DFT results

CoP2W in P63/mmc, no. 194 / HSE / calculated energy band gap: 0.00 eV
N6NbTa5 in P-6, no. 174 / N12 / ΔE_f: -1.12 eV/atom
sodium yttrium sulfide in R3m, no. 160 / AM05 (remark: doubtful: it includes the strain energy of another functional's geometry) / ΔE_f: -1.77 eV/atom
B2Co3Ho in P6/mmm, no. 191, +1.5% [11-20] uniaxial strain / LDA+U / calculated energy band gap: 0.00 eV
CaMnF6 in R-3 / HSE (remark: doubtful: two programs disagree under PBEsol) / lowest optical phonon frequency at Γ (imaginary shown as negative): 56.51 cm⁻¹
HfN2Sc3Sn2 in P3m1, no. 156 / MACE-MPA-0 (machine-learned potential) / elastic stiffness c44: 75.25 GPa / VRH Poisson's ratio: 0.247 / polycrystalline longitudinal sound velocity: 5.489 km s⁻¹ / shear sound speed (polycrystalline): 3.182 km s⁻¹ / Debye temperature from elastic wave velocities: 408.2 K
N4Nb2TiW in P3m1, no. 156 / HSE (remark: without LO-TO splitting) / highest-frequency Γ mode without LO–TO splitting: 654 cm⁻¹
As2LaMg2 in P-3m1, no. 164 / r²SCAN / density of electronic states g(E) within roughly 0.2 eV on either side of the Fermi level: 0.357 states/eV per atom / polarization-averaged intraband plasma energy: 3.403 eV / ħω_p,ab: 4.122 eV / Drude plasma energy ħω_p along the c axis: 0.871 eV / directionally averaged resistivity–mean free path product: 24.00 10⁻¹⁶ Ω m² / bulk resistivity × MFP, basal plane: 16.36 10⁻¹⁶ Ω m²
CCsFO3Pb in P-6m2, no. 187, (0001) in-plane biaxial strain of +0.5% / PBEsol+SOC / ΔE vs. the undeformed cell: 0.264 meV/atom / average in-plane stress (tensile positive): 0.481 GPa
GaAl3N4 in P-4m2, -1% biaxial strain in the (100) plane / PET-OMat-S (machine-learned potential) / average volume per atom: 10.8 Å³ per atom
Co5Ni in P2/m, no. 10, with the lattice vectors of NiCu5 / r²SCAN / density of electronic states g(E) within roughly 0.2 eV on either side of the Fermi level: 0.923 states/eV per atom / spin polarisation near the Fermi level: -70.34 % / largest local spin magnetic moment μ_spin: 2.013 μ_B
Pb2SSe2Zn in Imm2, no. 44 / HSE / calculated E_g^dir: 2.018 eV
AgGa2KS4 in I-42m, no. 121 / AM05 / ΔE_f: -0.60 eV/atom
LuMg2NbO6 in R3, no. 146 / optB86b-vdW (remark: doubtful) / hole effective mass (harmonic mean over directions): 1.893 m_0
Sn2Sb2Te3Se2 in Cm / GGA-PBEsol / average volume per atom: 30.4 Å³ per atom
La4O in Pm-3m, no. 221, (110) in-plane biaxial strain of -2.4% / HSE (remark: without LO-TO splitting) / highest-frequency Γ mode without LO–TO splitting: 271 cm⁻¹
Cd4Bi in P-3m1, on the lattice of In4Bi / GGA-PBEsol (remark: without LO-TO splitting) / highest-frequency Γ mode without LO–TO splitting: 97 cm⁻¹
ordered Mg0.5Cd0.25Zn0.25O in I-42m, no. 121, +2.4% (001) biaxial strain, out-of-plane dimension fixed / HSE / calculated E_g^dir: 2.869 eV
SiTe2 in P21/c / DFT-LDA / lowest optical phonon frequency at Γ (imaginary shown as negative): 39.77 cm⁻¹
NbPt2 in I4/mmm, no. 139 / HSE / density of electronic states g(E) within roughly 0.2 eV on either side of the Fermi level: 0.346 states/eV per atom / avg. Fermi velocity v_F: 5.995 10⁵ m/s / arithmetic mean of the Voigt and Reuss shear moduli: 86.70 GPa / Hill-averaged Young's modulus: 234.4 GPa / elastic stiffness c11: 323.3 GPa / elastic stiffness c12: 272.1 GPa
ScAuO2 in P63/mmc, +0.5% biaxial strain in the (0001) plane / AM05 / electron effective mass m*: 0.60 m_0
ordered Mg0.8Hg0.2Se0.2Te0.8 in I-4, no. 82 / MACE-MPA-0 (machine-learned potential) / ΔE_f: -0.82 eV/atom
akimotoite (MgSiO3) in R-3, +4.5% shear strain between [11-20] and [0001] / GGA-PBEsol / ΔE vs. the undeformed cell: 5.689 meV/atom / shear stress σ_s: 4.579 GPa
cubic perovskite calcium ferrate(IV), with the lattice vectors of SrFeO3 / PBEsol+DMFT / largest screened d-shell local moment in the paramagnetic phase: 3.708 μ_B / maximum instantaneous local moment of a d shell: 3.874 μ_B